First-principles data

Within LDA on r2SCAN+rVV10 geometries, a slab model of the monoclinic ZrO₂ (1̄11) surface (P21/c, free-standing, 6 cation layers) (2×1 cell, bare, doped with 2 Al for Zr and 1 O vacancy per 89 Å² cell, dopants in the second cation layer) (remark: not checked against measurements) is found to have a solution energy (taking up corundum and giving off monoclinic ZrO2) of 1.469 eV per Al and a change on doping in the vacuum-level step (face near the dopants minus far face) of -0.20 eV.

The band of the antisymmetric deformation of CH3 bonded to C (mixed with the bend of CH bonded to two C and Ru; 2 modes per cell) at the reacting site after the step Ru(EtCp)2 → C14H17Ru* + H* (Ru(EtCp)2 dissociates at a C-H bond of an ethyl's CH3) on pristine Ir(111) slab (1.0 nm² cell) was studied in rev-vdW-DF2 (remark: such values missed their lab check in r2SCAN+rVV10; the product may have lower forms), where its harmonic wavenumber (intensity-weighted mean) equals 1433 cm-1.

Within HSE, a Ru interstitial in GaN (charge +1, spin 1/2, about Cs symmetry, nucleus: Ga with 4 N at 1.94 to 1.95 Å, 4.12 Å from the atom with the most spin, mean of 2 alike) (remark: this charge is never the stable one; the isotropic part lacks core polarization) is found to have an isotropic ⁶⁹Ga hyperfine coupling a of 27.9 MHz and an axial ⁶⁹Ga hyperfine coupling b (A∥ = a + 2b) of 0.92 MHz.

the splitting of the germanium model compound GeH₂(GeH₃)-GeH₃ at the Ge-Ge bond by the HF₂⁻ anion in water (6 further explicit waters, etchant at 1 mol/L, direct path with no adduct) was studied in ωB97M-V/SMD//B3LYP-D4 (remark: this method missed its lab check; no saddle was found, so a constrained structure stands in for it), where its Gibbs energy of the first transition state relative to the separated reactants (Ge-F forms, Ge-Ge breaks and 2 H transfers, 25 °C) equals 153.0 kJ/mol.